{"formula": "polar orthorhombic (Pca21) ZrO2 with Er on 6.25% of the cation sites and compensating vacancies on 1.56% of the O sites", "case": "(001) film, +2% biaxial strain, one Zr30Er2O63 SQS", "xc": "r²SCAN", "remark": "not checked against measurements", "mean static relative permittivity at constant strain": 28.6, "out-of-plane static dielectric constant at fixed strain": 31.0, "tr(ε_∞)/3": 4.93, "static relative permittivity ε_r along the long axis a at constant strain": 22.5, "constant-strain static dielectric constant, b-axis component": 32.4, "static relative permittivity ε_r along the polar c-axis at constant strain": 31.0}
{"formula": "O2_ad → 2 O_ad on Rh(111) with a preadsorbed O layer of 9.9 atoms nm⁻²", "case": "cell cross-section 1.01 nm^2", "xc": "RPBE//rev-vdW-DF2", "remark": "the layer rearranges into a higher form than its reference, and a lower one may exist; the search may have missed a lower arrangement of the layer; the reactant is unbound in this method, so this means little", "reaction barrier measured from the adsorbed reactant [eV]": 0.73}